First-principles data

GGA-PBEsol gives BeNaAs (space group P6_3/mmc, #194) (+2% biaxial strain in the (10-10) plane, other dimensions held) an energy relative to the unstrained cell of 4.445 meV/atom and a mean in-plane stress, positive in tension of 2.141 GPa.
MACE-MPA-0 (machine-learned potential) predicts that B4N2PAs (space group P3m1, #156) has a volume of 9.5 Å³ per atom.